* P42/nmc Hf0.5Zr0.5O2 containing 6.25 cation% La, 3.12 cation% Si and compensating vacancies on 1.56% of O sites, stress-free, one quasi-random Zr15Hf14La2SiO63 cell: r2SCAN+rVV10 (remark: not checked against measurements; the tetragonal cell is distorted, and is tetragonal only on average) direction-averaged optical permittivity 4.84
* strontium-doped tetragonal Hf0.5Zr0.5O2 (space group P42/nmc) with Sr on 3.12% of its cation sites and compensating vacancies on 1.56% of its O sites, clamped to the polar phase's (111) plane at +1% biaxial strain, in its own lowest orientation, one quasi-random Zr16Hf15SrO63 cell: LDA (remark: not checked against measurements; the tetragonal cell is distorted, and is tetragonal only on average) direction-averaged optical permittivity 5.32
* Hf0.5Zr0.5O2:(Ga,Ta) in the polar Pca2₁ phase, on 3.12% and 3.12% of cation sites respectively, stress-free, one quasi-random Hf15Zr15GaTaO64 cell: r2SCAN+rVV10 (remark: not checked against measurements) direction-averaged optical permittivity 4.91
* lutetium-doped tetragonal ZrO2 (space group P42/nmc) with Lu on 18.8% of its cation sites and compensating vacancies on 4.69% of its O sites, stress-free, one quasi-random Zr26Lu6O61 cell: HSE06 (remark: not checked against measurements; the tetragonal cell is distorted, and is tetragonal only on average; nearer to cubic than to tetragonal) direction-averaged optical permittivity 4.50
* Co-doped m-Hf0.5Zr0.5O2 (P21/c), 3.12 cat% Co, with 1.56% compensating O vacancies, stress-free, one quasi-random Zr16Hf15CoO63 cell: HSE06 (remark: not checked against measurements) direction-averaged optical permittivity 4.36
* (Al, Ta) co-doped monoclinic HfO2 (P21/c) with 6.25% Al and 6.25% Ta on the cation sites, stress-free, one quasi-random Hf28Al2Ta2O64 cell: r2SCAN (remark: not checked against measurements) direction-averaged optical permittivity 4.55
* samarium-doped tetragonal HfO2 (space group P42/nmc) with Sm on 6.25% of its cation sites and compensating vacancies on 1.56% of its O sites, stress-free, one quasi-random Hf30Sm2O63 cell: HSE06 (remark: not checked against measurements; the tetragonal cell is distorted, and is tetragonal only on average) direction-averaged optical permittivity 4.42
* charge-compensated La/Ge co-doped polar orthorhombic HfO2 (Pca2_1) with La on 12.5% and Ge on 6.25% of cation sites and vacancies on 3.12% of O sites, stress-free, one quasi-random Hf26La4Ge2O62 cell: r2SCAN (remark: not checked against measurements; the polar phase is strongly distorted; the cell is held, and may deform if free) direction-averaged optical permittivity 4.57
* (Al, W) co-doped monoclinic Hf0.5Zr0.5O2 (P21/c) with 6.25% Al and 3.12% W on the cation sites, stress-free, one quasi-random Zr15Hf14Al2WO64 cell: PBEsol (remark: not checked against measurements) direction-averaged optical permittivity 5.14
* t-phase (P42/nmc) HfO2 with an uncompensated O-vacancy concentration of 3.12% of O sites, clamped to the polar phase's (111) plane at -2% biaxial strain, in its own lowest orientation, Hf32O62 cell: r2SCAN (remark: not checked against measurements; the tetragonal cell is distorted, and is tetragonal only on average) direction-averaged optical permittivity 4.93
* Hf0.5Zr0.5O2 in the tetragonal P42/nmc phase with 6.25% silicon substitution on the cation sublattice, clamped to the polar phase's (111) plane at +3% biaxial strain, in its own lowest orientation, one quasi-random Hf15Zr15Si2O64 cell: PBEsol (remark: not checked against measurements; the tetragonal cell is distorted, and is tetragonal only on average) direction-averaged optical permittivity 5.16
* (Ba, Mo) co-doped monoclinic ZrO2 (P21/c) with 6.25% Ba and 6.25% Mo on the cation sites, stress-free, one quasi-random Zr28Ba2Mo2O64 cell: r2SCAN (remark: not checked against measurements; the monoclinic phase is strongly distorted) direction-averaged optical permittivity 4.92
* t-phase (P42/nmc) HfO2 with Zr dopants on 25% of cation sites filling adjacent cation planes in turn, planes normal to b in the polar phase, stress-free, Hf24Zr8O64 cell: PBEsol (remark: not checked against measurements) direction-averaged optical permittivity 5.28
* Hf0.5Zr0.5O2 in the tetragonal P42/nmc phase with 6.25% carbon substitution on the cation sublattice, stress-free, one quasi-random Hf15Zr15C2O64 cell: r2SCAN (remark: not checked against measurements; the tetragonal cell is distorted, and is tetragonal only on average) direction-averaged optical permittivity 4.72
* magnesium-doped tetragonal Hf0.5Zr0.5O2 (space group P42/nmc) with Mg on 3.12% of its cation sites and compensating vacancies on 1.56% of its O sites, clamped to the polar phase's (111) plane at -2% biaxial strain, in its own lowest orientation, one quasi-random Zr16Hf15MgO63 cell: LDA (remark: not checked against measurements; the tetragonal cell is distorted, and is tetragonal only on average) direction-averaged optical permittivity 5.26
* HfO2 in the tetragonal P42/nmc phase with 6.25% titanium substitution on the cation sublattice, clamped to the polar phase's (111) plane at -1% biaxial strain, in its own lowest orientation, one quasi-random Hf30Ti2O64 cell: r2SCAN (remark: not checked against measurements; the tetragonal cell is distorted, and is tetragonal only on average) direction-averaged optical permittivity 4.77
* polar orthorhombic (Pca21) ZrO2 with Fe on 6.25% of the cation sites and compensating vacancies on 1.56% of the O sites, stress-free, one quasi-random Zr30Fe2O63 cell: HSE06 (remark: not checked against measurements) direction-averaged optical permittivity 4.71
* polar orthorhombic (Pca21) ZrO2 with Zn on 3.12% of the cation sites and compensating vacancies on 1.56% of the O sites, stress-free, one quasi-random Zr31ZnO63 cell: HSE06 (remark: not checked against measurements) direction-averaged optical permittivity 4.63
* calcium-doped tetragonal ZrO2 (space group P42/nmc) with Ca on 3.12% of its cation sites and compensating vacancies on 1.56% of its O sites, clamped to the polar phase's (111) plane at +3% biaxial strain, in its own lowest orientation, one quasi-random Zr31CaO63 cell: LDA (remark: not checked against measurements; the tetragonal cell is distorted, and is tetragonal only on average) direction-averaged optical permittivity 5.40
* monoclinic Hf0.5Zr0.5O2 (P21/c) alloyed with Ti at 9.38% of the metal sites, stress-free, one quasi-random Zr15Hf14Ti3O64 cell: PBEsol (remark: not checked against measurements) direction-averaged optical permittivity 5.33
* charge-compensated Gd/Ti co-doped polar orthorhombic HfO2 (Pca2_1) with Gd on 12.5% and Ti on 6.25% of cation sites and vacancies on 3.12% of O sites, stress-free, one quasi-random Hf26Gd4Ti2O62 cell: LDA (remark: not checked against measurements; the polar phase is strongly distorted) direction-averaged optical permittivity 5.16
* t-phase (P42/nmc) Hf0.5Zr0.5O2 with an uncompensated O-vacancy concentration of 3.12% of O sites, clamped to the polar phase's (111) plane at +2% biaxial strain, in its own lowest orientation, one quasi-random Hf16Zr16O62 cell: r2SCAN (remark: not checked against measurements; the tetragonal cell is distorted, and is tetragonal only on average) direction-averaged optical permittivity 5.25
* Hf0.5Zr0.5O2 in the tetragonal P42/nmc phase with 6.25% titanium substitution on the cation sublattice, clamped to the polar phase's (001) plane at -1% biaxial strain, in its own lowest orientation, one quasi-random Hf15Zr15Ti2O64 cell: PBEsol (remark: not checked against measurements; the tetragonal cell is distorted, and is tetragonal only on average) direction-averaged optical permittivity 5.43
* tetragonal (P42/nmc) HfO2 with Ce on 37.5% of the cation sites, stress-free, one quasi-random Hf20Ce12O64 cell: r2SCAN+rVV10 (remark: not checked against measurements; the tetragonal cell is distorted, and is tetragonal only on average) direction-averaged optical permittivity 5.60